Computed values

Compound & Symmetry & Case & Functional & Remark & Result & observed \\
\hline
LiVSiO5 & P2_1/m & - & r2SCAN & - & net spin moment 0.00 Bohr magnetons per atom & - \\
NdTe2Se & Cmcm & - & optB86b-vdW & 4f moments left out & net spin moment 0.00 Bohr magnetons per atom & - \\
Ba2MnTaO6 & I4/mmm & - & r2SCAN & - & mass density 7.49 g/cm³; E_hull (compound itself excluded from the hull) 3 meV atom⁻¹; crystal binding energy relative to isolated atoms 6.26 eV/atom & - \\
Rh2O3 & Cmc2_1 & spin-paired calculation & r2SCAN & - & volume 11.6 A^3/atom & - \\
fluorite-type PtAl2 & Fm-3m & - & PBE & - & mass density 7.87 g/cm³; E_hull (compound itself excluded from the hull) -24 meV atom⁻¹; crystal binding energy relative to isolated atoms 5.02 eV/atom; Fermi-level density of states 0.40 per eV per atom & density = 7.963 g/cm³ (X-ray) \\
CoReCl6 & P312 & - & r2SCAN+U+rVV10 & - & volume 23.3 A^3/atom & - \\
Y3GaC & Pm-3m & - & r2SCAN & - & mass density 5.06 g/cm³; crystal binding energy relative to isolated atoms 5.17 eV/atom; Fermi-level density of states 0.07 per eV per atom & - \\
Pb4CuO4Br & C2/m & - & r2SCAN+rVV10 & - & mass density 8.21 g/cm³; E_hull (compound itself excluded from the hull) 72 meV atom⁻¹; crystal binding energy relative to isolated atoms 4.03 eV/atom & - \\
ullmannite-type IrSbSe & - & - & PBE & - & volume 20.5 A^3/atom & - \\
La2NiOsO6 & P2_1/c & - & PBE & - & max. atomic moment 1.38 Bohr magnetons; saturation magnetisation μ_0M_s 0.00 T; energy gain of the FM state over the most stable alternative spin configuration -22 meV per magnetic atom & - \\
MnAuSb & F-43m & - & r2SCAN & - & modulus of rigidity (G) 23 GPa; Young's modulus 63 GPa & - \\
ThMnCoGa2 & Imm2 & - & r2SCAN & - & max. atomic moment 3.86 Bohr magnetons; saturation magnetisation μ_0M_s 0.00 T; magnitude of the spin polarisation P at the Fermi energy 0.0 %; energy gain of the FM state over the most stable alternative spin configuration -32.8 meV per magnetic atom & - \\